Computed values

We ran PET-MAD-S 1.6 (machine-learned potential) on hexagonal SrPtO3 [P63mc] (in the SrNiO3 lattice) and found that its lowest optical-branch frequency at the BZ center (negative for an imaginary mode) is -32.11 1/cm.

When Al3VO4Cl4 [Fmm2] is calculated with r2SCAN+D3(BJ), the lowest optical-branch frequency at the BZ center (negative for an imaginary mode) is 112.9 1/cm.

When Pb3Sn2SeTe4 [I4mm] (at 3 GPa) is calculated with PET-OMat-S (machine-learned potential), the lowest optical-branch frequency at the BZ center (negative for an imaginary mode) is 15.00 1/cm.

When CsY2TlSe4 [P-6m2] is calculated with MACE-MPA-0 (machine-learned potential), the lowest optical-branch frequency at the BZ center (negative for an imaginary mode) is 33.54 1/cm.